Li2LaIn in #225, using the Li2LuIn cell parameters by DFT (PBE) (remark: doubtful) => density of states within about 0.2 eV of the Fermi level 0.244 states/eV per atom, mean Fermi velocity 3.826 10⁵ m/s
CdTe, (110) in-plane biaxial strain of +1% by DFT (PBE) => lowest optical phonon at the zone centre (negative if imaginary) 130.0 cm⁻¹
ZrWGe2 in #59, using the ZrTiGe2 cell parameters by DFT (PBE) => computed band gap 0.00 eV
ordered Sn0.125Si0.875 in #215 by DFT (PBE) => density 2.960 g/cm³, mean distance to the nearest neighbour 2.413 Å, lattice constant a 5.613 Å, mean distance from the Sn site to its 4 nearest neighbours 2.548 Å